Calculations on TaWCo4 [F-43m] (spins ferromagnetic) with DFT-LDA yield a magnetization M of 0.00 μ_B/atom.

With DFT (PBEsol), we obtain for O8PbSiSn2 [#3] (remark: doubtful) a hole effective mass (harmonic mean over directions) of 2.418 mₑ.

Calculations on AlH3 [R-3c] with DFT-LDA yield a lowest q = 0 optical phonon frequency ν_opt (minus sign if imaginary) of 272.9 cm-1.

With SevenNet-0 (machine-learned potential), we obtain for InN4Sc2Y [#139] (uniaxially strained by -2.4% along [110]) a ΔE vs. the undeformed cell of 5.829 meV atom⁻¹ and a stress along the uniaxial loading direction (positive for tension) of -6.085 GPa.

Calculations on CdCu3O4 [#6] (+2.4% equibiaxial strain in (001)) with PET-OMat-S (machine-learned potential) yield a volume per atom of 12.7 Å3/atom.

With r2SCAN meta-GGA, we obtain for O4TiV [#14] a largest atomic spin magnetic moment of 1.040 μB.

Calculations on Ga3N8V3 [#174] (uniaxially strained by -0.8% along [11-20]) with r2SCAN meta-GGA yield a volume per atom of 12.9 Å3/atom.

Calculations on ordered Ge0.5Sn0.5O2 [#65] with PBE0 yield a calculated min. direct gap of 3.087 eV.

With DFT (PBEsol), we obtain for AsHg2I [#160] a N(E) within ~0.2 eV of EF of 0.093 states/eV per atom.

With r2SCAN meta-GGA, we obtain for HfMo2N3 [#187] (-1.2% equibiaxial strain in (0001)) an a-axis lattice constant of 2.898 Å, a c of 17.21 Å, a crystal density of 10.95 g/cm^3, a ⟨dNN⟩ of 2.199 Å, a shortest bond length from N to its first coordination sphere of 2.181 Å and a d_max from N to its first coordination shell of 2.234 Å.

Calculations on PtSe4Sn [#164] with r2SCAN+rVV10 (remark: doubtful: it includes the strain energy of another functional's geometry) yield a formation enthalpy of -0.43 eV per atom.

With DFT (PBEsol), we obtain for BaSrHf2O6 [I-42m] (+2% biaxial strain in the (110) plane) a volume per atom of 14.3 Å3/atom.

With GFN1-xTB (tight binding), we obtain for MoNbSSe3 [#156] (remark: without LO-TO splitting) a highest optical phonon frequency at Γ of 350 cm-1.

With SCAN, we obtain for Li2NbO6Ta [#5] (+2% equibiaxial strain in (100)) (remark: doubtful) a hole effective mass (harmonic mean over directions) of 1.538 mₑ.

Calculations on a 2D slab of ordered Mo0.5W0.5Se2 with DFT (PBE) yield a calculated min. direct gap of 1.454 eV.

With DFT (PBE), we obtain for tantalum(III) nitride [#194] (in the HfN lattice) a ⟨dNN⟩ of 2.277 Å and a mean bond length between the Ta site and its 6 nearest neighbours of 2.277 Å.

With DFT-LDA, we obtain for Bi2SeTe2 [#166] a volume per atom of 31.5 Å3/atom.

Calculations on Al3O6Y [#12] (ε_biax = -3.6% in the (001) plane, all other strains zero) with DFT (PBE) yield a calculated band gap of 5.00 eV.

With DFT (PBE), we obtain for lanthanum yttriate [#164] ([11-20], [1-100] shear strain component = +2.25%) a ⟨dNN⟩ of 2.360 Å, a shortest bond length from La to its first coordination sphere of 2.319 Å and a d_max from La to its first coordination shell of 2.735 Å.

Calculations on ScBi3O6 [P-3m1] with MACE-MPA-0 (machine-learned potential) yield a volume per atom of 16.7 Å3/atom.

Calculations on HfS2Se6Zr3 [#6] (uniaxially strained by +1.5% along [010]) with PBE+D3(BJ) yield a volume per atom of 24.0 Å3/atom.

Calculations on Al3AsSb2 [#44] with PET-MAD-S 1.6 (machine-learned potential) yield a VRH shear modulus G of 31.65 GPa, a VRH Young's modulus of 79.76 GPa, a ν_VRH of 0.260, an empirical Vickers hardness estimate of 4.779 GPa, a polycrystalline longitudinal sound velocity of 4.901 km s⁻¹ and a speed of sound (shear waves, polycrystal) of 2.791 km s⁻¹.

With PET-OMat-S (machine-learned potential), we obtain for As2Ga5In2Sb5 [#8] a lowest q = 0 optical phonon frequency ν_opt (minus sign if imaginary) of 35.60 cm-1.

With PBE0@PBE, we obtain for a 2D slab of moly disulfide an electron affinity of 3.62 eV.